Computed values

We ran ωB97X-D3(BJ) on gaseous SiF2(OH)2 (name: difluorodihydroxysilane) and found that its Si-F distance (center to ligand) is 1.580 Å, its Si-O distance (center to ligand) is 1.621 Å, its F-Si-F angle is 106 degrees, its smallest F-Si-O angle is 107 degrees, its largest F-Si-O angle is 112 degrees and its O-Si-O angle is 110 degrees.

We ran ωB97X-D3(BJ) on gaseous SiF3(SMe) (name: trifluoro(methanethiolato)silane) and found that its Si-F distance (center to ligand) is 1.578 Å, its Si-S distance is 2.075 Å, its smallest F-Si-F angle is 105 degrees, its largest F-Si-F angle is 109 degrees, its smallest F-Si-S angle is 109 degrees and its largest F-Si-S angle is 113 degrees.

When the first-order saddle point along the gas-phase silylation pathway from NbF5 + Si2Cl6 to Nb(SiCl3)F4 + SiCl3F (singlet reaction channel) is calculated with ωB97X-D3(BJ), the Si-F distance (forming bond) is 1.70 Å and the Si-F Mayer bond order (forming bond) is 0.76.

We ran ωB97X-D3(BJ) on the pre-reactive complex for gas-phase ligand exchange between RhF6 and SiH2Cl2 to form RhClF5 and SiH2ClF (spin-3/2 state) and found that its Si-F distance (bond that the reaction forms) is 1.68 Å and its Si-F Mayer bond order (bond that the reaction forms) is 0.77.

When the gas-phase TS connecting the reactants MoOF4 and SiCl(OSiH3)3 with the products MoOClF3 and SiF(OSiH3)3 (singlet path; second reactant: a molecular model of a chloride; surface modeled: silica) is calculated with ωB97X-D3(BJ), the Si-F distance (forming bond) is 1.94 Å and the Si-F Mayer bond order (forming bond) is 0.46.

We ran PBE0-D3(BJ) on gaseous SiF4(py) (py: pyridine) and found that its Si-F distance (centre to ligand) is 1.596 Å, its Si-N distance (centre to ligand) is 2.096 Å, its intrinsic atomic orbital charge on the central Si is 2.03 e and its Bader charge on the central Si is 3.33 e.

We ran ωB97X-D3(BJ) on the transition state of the gas-phase ligand exchange TaF5 + SiH3N(CH3)2 → Ta(N(CH3)2)F4 + SiH3F (singlet reaction channel) and found that its Si-F distance (forming bond) is 1.71 Å and its Si-F Mayer bond order (forming bond) is 0.73.

We ran ωB97X-D3(BJ) on the product complex of the gas-phase ligand exchange HfF4 + Si2H6 → HfHF3 + SiH3SiH2F (singlet) and found that its Si-F distance (bond that the reaction forms) is 1.68 Å and its Si-F Mayer bond order (bond that the reaction forms) is 0.82.

When the first-order saddle point along the gas-phase silylation pathway from TiF4 + Si2H6 to Ti(SiH3)F3 + SiH3F (singlet reaction channel) is calculated with ωB97X-D3(BJ), the Si-F distance (forming bond) is 1.78 Å and the Si-F Mayer bond order (forming bond) is 0.66.

We ran B3LYP-D4/C-PCM on the first transition state in the aqueous cleavage of the Si-F bond of Si(SiH3)3-F (a cluster model of silicon after a halogen's etch) by water (helped by F⁻) (3 further explicit waters, etchant at 1 mol/L, associative path; at this point: Si-O forms and 2 H transfers) and found that its Si-F distance (bond to the leaving group) is 1.867 Å, its magnitude of the imaginary frequency is 431 cm-1, its Si-O distance (forming bond) is 1.853 Å and its angle between the forming bond and the bond to the leaving group is 178 degrees.

We ran B3LYP-D4/C-PCM on the second transition state in the aqueous cleavage of the Si-F bond of Si(OSiH3)3-F (a cluster model of fluorinated SiO2) by acid hydrolysis with H3O⁺ (3 further explicit waters, etchant at 1 mol/L, associative path; at this point: Si-F breaks and 2 H transfers) and found that its Si-F distance (bond to the leaving group) is 2.303 Å and its magnitude of the imaginary frequency is 237 cm-1.

We ran B3LYP-D4/C-PCM on the second transition state in the aqueous cleavage of the Si-F bond of Si(SiH3)3-F (a cluster model of silicon after a halogen's etch) by OH⁻ (6 further explicit waters, etchant at 1 mol/L, associative path; at this point: Si-F breaks) and found that its Si-F distance (bond to the leaving group) is 2.158 Å and its magnitude of the imaginary frequency is 92 cm-1.

When the transition state in the aqueous cleavage of the Si-F bond of Si(SiH3)3-F (a cluster model of silicon after a halogen's etch) by water (helped by H3PO4) (3 further explicit waters, etchant at 1 mol/L, direct path with no adduct; at this point: Si-O forms, Si-F breaks and 4 H transfers) is calculated with B3LYP-D4/C-PCM, the Si-F distance (bond to the leaving group) is 2.137 Å, the magnitude of the imaginary frequency is 580 cm-1, the Si-O distance (forming bond) is 1.847 Å and the angle between the forming bond and the bond to the leaving group is 176 degrees.

We ran ωB97X-D3(BJ) on the product complex of the gas-phase ligand exchange TaF5 + SiH2Cl2 → TaClF4 + SiH2ClF (singlet) and found that its Si-F distance (bond that the reaction forms) is 1.66 Å and its Si-F Mayer bond order (bond that the reaction forms) is 0.85.

We ran ωB97X-D3(BJ) on the transition state of the gas-phase ligand exchange InF3 + Si2H6 → InHF2 + SiH3SiH2F (singlet path) and found that its Si-F distance (forming bond) is 1.93 Å and its Si-F Mayer bond order (forming bond) is 0.51.

When gas-phase abstraction from IrF6 by SiH3 to form IrF5 and SiH3F is calculated with ωB97X-D3(BJ), the Si-F distance (new bond in the second product) is 1.61 Å, the Si-F Mayer bond order (new bond in the second product) is 1.06 and the Hirshfeld charge on the Si in the second product is 0.43 e.

When the prereaction complex for the ligand exchange WF6(g) + SiH3N(CH3)2(g) → W(N(CH3)2)F5(g) + SiH3F(g) (singlet state) is calculated with ωB97X-D3(BJ), the Si-F distance (bond that the reaction forms) is 2.49 Å and the Si-F Mayer bond order (bond that the reaction forms) is 0.09.

We ran B3LYP-D4/C-PCM on the second transition state in the aqueous cleavage of the Si-F bond of SiH3-F by water (3 further explicit waters, in pure water, associative path; at this point: 2 H transfers) and found that its Si-F distance (bond to the leaving group) is 1.767 Å and its magnitude of the imaginary frequency is 328 cm-1.

We ran ωB97X-D3(BJ) on the gas-phase reaction MoO2Br2 + SiF(OSiH3)3 → MoO(OSi(OSiH3)3)Br2F (second reactant: a molecular model of a fluoride; surface modeled: silica) (remark: the new group bends back onto the metal, which a surface may not allow) and found that its Si-F distance (broken bond, in the product) is 3.22 Å, its Si-F Mayer bond order (broken bond, in the product) is 0.00, its Mo-F distance (new bond in the product) is 1.87 Å, its Mo-F Mayer bond order (new bond in the product) is 0.90, its Si-O distance (new bond in the product) is 1.66 Å and its Si-O Mayer bond order (new bond in the product) is 1.04.

When the product adduct in the gas-phase ligand-exchange reaction of MoF5 with Si2H6 to give MoHF4 and SiH3SiH2F (doublet state) is calculated with ωB97X-D3(BJ), the Si-F distance (bond that the reaction forms) is 1.66 Å and the Si-F Mayer bond order (bond that the reaction forms) is 0.86.

We ran ωB97X-D3(BJ) on gaseous SiF(OMe)2⁺ (singlet, cation of: fluorodimethoxosilicon) and found that its Si-F distance is 1.544 Å, its Si-O distance (center to ligand) is 1.545 Å, its smallest F-Si-O angle is 116 degrees, its largest F-Si-O angle is 120 degrees and its O-Si-O angle is 124 degrees.

We ran ωB97X-D3(BJ) on the transition state of the gas-phase ligand exchange WF6 + SiH2I2 → WF5I + SiH2FI (singlet path) and found that its Si-F distance (forming bond) is 1.79 Å and its Si-F Mayer bond order (forming bond) is 0.61.

When the gas-phase ligand exchange SiF4 + AlH3 → SiHF3 + AlH2F is calculated with ωB97X-D3(BJ), the Si-F distance (reacting bond in the first reactant) is 1.57 Å, the Si-F Mayer bond order (reacting bond in the first reactant) is 1.20, the Hirshfeld charge on the Si in the first reactant is 0.69 e, the Al-H distance (reacting bond in the second reactant) is 1.59 Å, the Al-H Mayer bond order (reacting bond in the second reactant) is 0.95 and the Hirshfeld charge on the Al in the second reactant is 0.49 e.

We ran PBE0-D3(BJ) on gaseous [SiF2]2 and found that its Si-F distance (centre to ligand) is 1.596 Å, its intrinsic atomic orbital charge on the central Si is 1.08 e, its Bader charge on the central Si is 1.72 e and its distance between the two central atoms is 2.550 Å.

When the second transition state in the aqueous cleavage of the Si-F bond of Si(OH)3-F by H3PO4 (3 further explicit waters, etchant at 1 mol/L, associative path; at this point: Si-F breaks and H transfer) is calculated with B3LYP-D4/C-PCM, the Si-F distance (bond to the leaving group) is 2.161 Å and the magnitude of the imaginary frequency is 196 cm-1.

We ran ωB97X-D3(BJ) on gaseous SiF⁺ (singlet, cation of: fluorosilylidyne radical) and found that its Si-F distance is 1.540 Å.

We ran ωB97X-D3(BJ) on gaseous SiF3(NCO)⁻ (doublet, anion of: trifluoro(isocyanato)silane) and found that its Si-F distance (center to ligand) is 1.608 Å, its Si-N distance is 1.645 Å, its F-Si-F angle is 103 degrees, its smallest F-Si-N angle is 111 degrees and its largest F-Si-N angle is 118 degrees.

We ran ωB97X-D3(BJ) on gaseous SiF3(OAc) (name: (acetato)trifluorosilane) and found that its Si-F distance (center to ligand) is 1.570 Å, its shortest Si-O distance (center to ligand) is 1.642 Å, its longest Si-O distance (center to ligand) is 2.825 Å, its smallest F-Si-F angle is 108 degrees, its largest F-Si-F angle is 110 degrees and its smallest F-Si-O angle is 84 degrees.

When the intermediate in the aqueous cleavage of the Si-F bond of Si(SiH3)3-F (a cluster model of silicon after a halogen's etch) by OH⁻ (4 further explicit waters, etchant at 1 mol/L, associative path; at this point: adduct) is calculated with B3LYP-D4/C-PCM, the Si-F distance (bond to the leaving group) is 1.836 Å, the Si-O distance (new bond) is 1.704 Å and the angle between the new bond and the bond to the leaving group is 88 degrees.

We ran ωB97X-D3(BJ) on the reactant complex of the gas-phase reaction MoOF4 + SiH(OSiH3)3 → MoH(O)F3 + SiF(OSiH3)3 (singlet; second reactant: a molecular model of a hydride; surface modeled: silica) and found that its Si-F distance (bond that the reaction forms) is 2.95 Å and its Si-F Mayer bond order (bond that the reaction forms) is 0.00.

When gaseous SiF3(SH) (name: trifluoro(sulfanyl)silane) is calculated with ωB97X-D3(BJ), the Si-F distance (center to ligand) is 1.579 Å, the Si-S distance is 2.086 Å, the smallest F-Si-F angle is 106 degrees, the largest F-Si-F angle is 109 degrees, the smallest F-Si-S angle is 108 degrees and the largest F-Si-S angle is 113 degrees.

We ran ωB97X-D3(BJ) on gaseous SiF2(OMe)⁺ (singlet, cation of: difluoro(methoxo)silicon) and found that its Si-F distance (center to ligand) is 1.532 Å, its Si-O distance is 1.530 Å, its F-Si-F angle is 116 degrees, its smallest F-Si-O angle is 120 degrees and its largest F-Si-O angle is 125 degrees.